DFT results

[r2SCAN] NiSi2 (Fm-3m), Pt migration by the interstitial mechanism: QTAIM charge of Pt in the ground-state configuration = -2.17 e, magnetic moment of Pt in the lowest-energy state = 0 Bohr magnetons, relaxation volume Ω_rel of the lowest-energy state = 15.9 Å^3, shortest Pt-Si distance in the lowest-energy state = 2.44 Å, shortest Pt-Ni distance in the lowest-energy state = 2.82 Å
[r2SCAN] Pt substituted at the Ru position in non-crystalline Ru70Ta30, avg. over sites (remark: a learned potential made the glass): QTAIM charge of Pt = -0.99 e, V_Bader(Pt) = 17.7 Å^3, atomic magnetic moment of Pt = 0 Bohr magnetons, distance between Pt and the closest atom = 2.56 Å
[r2SCAN on r2SCAN+rVV10 geometries] bare Pt(111), surface Pt atom (bonded to 9 Pt, and to Cl of the adsorbate; level with the adsorbate-free surface's top heavy atom; one of 4 alike) beside the adsorbed product of the step AlCl3 → AlCl2* + Cl*, coverage 0.94 per nm² (remark: the program warned about the relaxation's electronic state; the product may have lower forms): Bader effective charge of platinum in the ground state = 0.05 e, Bader charge of Pt with the core hole (hole charge included) = 0.10 e, range of initial-state Pt 4f7/2 core-level shifts among like atoms (max − min) = 0.05 eV
[r2SCAN] Rh (Fm-3m), cleavage fracture on a (111) plane decorated with Pt_Rh substitutional defects, 4.0 Pt atoms/nm² (1 per 4 primitive in-plane cells), charge-neutral supercell, cleavage plane between atomic layers 2.19 Å apart, Pt in the crystal prior to cleavage (remark: r2SCAN probably overstates the clean faces' magnetism): q_Bader(Pt) = -0.30 e, minimum Pt-Rh distance = 2.687 Å
[r2SCAN] interstitial Pt in amorphous Ta75Si25, relaxation started from the biggest holes in the network, averaged over sites (remark: a learned potential made the glass): Bader partial charge of platinum at rest, not at the saddle point = -1.88 e, QTAIM atomic volume of Pt at the equilibrium position = 20.8 Å^3, magnetic moment on Pt at its relaxed site = 0 Bohr magnetons, minimum interatomic distance to Pt at its resting site = 2.42 Å
[r2SCAN] ZrC (Fm-3m), point defect Pt_C: q_Bader(Pt) = -1.45 e, Pt magnetic moment = 0 Bohr magnetons, relaxation volume ΔV_rel = 16.6 Å^3, minimum Pt-Zr distance = 2.56 Å
[r2SCAN+rVV10] isolated Pt atom on suspended defect-free single-layer 2H-WSe2, strained 2% biaxially in tension, relaxed adsorption geometry: QTAIM charge of Pt = -0.17 e, Pt magnetic moment (Hirshfeld) = 0.00 Bohr magnetons, M_tot = 0.0 Bohr magnetons, minimum Pt–Se distance = 2.40 Å, minimum Pt–W distance = 2.71 Å
[r2SCAN] Pt on Ru's site in amorphous Ru37Ta37N26, mean over sites (remark: a learned potential made the glass): QTAIM charge of Pt = -0.97 e, V_Bader(Pt) = 18.8 Å^3, atomic magnetic moment of Pt = 0 Bohr magnetons, distance between Pt and the closest atom = 2.34 Å
[r2SCAN] interstitial Pt in amorphous Ta50N32O18, relaxation started from the biggest holes in the network, averaged over sites (remark: a learned potential made the glass): Bader partial charge of platinum at rest, not at the saddle point = -1.11 e, QTAIM atomic volume of Pt at the equilibrium position = 23.4 Å^3, magnetic moment on Pt at its relaxed site = 0 Bohr magnetons, minimum interatomic distance to Pt at its resting site = 2.35 Å
[r2SCAN] Ti2CN (I41/amd), Pt on N's site, an ordered alloy: q_Bader(Pt) = -1.19 e, Pt magnetic moment = 0 Bohr magnetons, relaxation volume ΔV_rel = 17.3 Å^3, minimum Pt-Ti distance = 2.38 Å, minimum Pt-C distance = 3.04 Å, minimum Pt-N distance = 3.06 Å
[r2SCAN] AlTi2C (P63/mmc), Pt diffusion via vacancies, on the Al sublattice, in a pair with one Al vacancy: QTAIM charge of Pt in the ground-state configuration = -2.38 e, magnetic moment of Pt in the lowest-energy state = 0 Bohr magnetons, relaxation volume Ω_rel of the lowest-energy state = -3.3 Å^3, shortest Pt-Ti distance in the lowest-energy state = 2.81 Å, shortest Pt-Al distance in the lowest-energy state = 2.86 Å